## OH-terminated α-cristobalite SiO2(101) with 4.9 single Si-OH groups per nm², band of the antisymmetric Hf-N stretch of N bonded to two C and Hf (mixed with the rock of CH3 bonded to N; symmetric N-C stretch of CH3 bonded to N; one mode per cell) at the reacting site after the step Ge-O-H* + Hf(NMe2)4 → Ge-O-Hf(NMe2)3* + HNMe2 (earlier: GeCl4 binds at O-H and loses Cl as HCl, then H2O replaces the grafted group's Cl with OH, releasing HCl (three times)), 1.6 nm² cell
r2SCAN+rVV10 results
remark: the product may have lower forms
average length of the stretching bonds: 2.029 angstrom
longitudinal interatomic force constant (Cartesian IFC) of the bond: 18.2 eV/Å²
portion of the band attributable to the stated motion: 42 %